GaAl6P4As3 (R3m) | DFT-PBEsol | volume per atom: 21.4 A^3/atom
trigonal ZrSrTeO6 (#149), at 3 GPa | TPSS | calculated energy band gap: 2.94 eV
SnSSe (Cmc21) | r²SCAN+D3(BJ) | volume per atom: 24.7 A^3/atom
K2UF6 (P-62m) | mBEEF | highest spin moment of any atom: 1.970 μB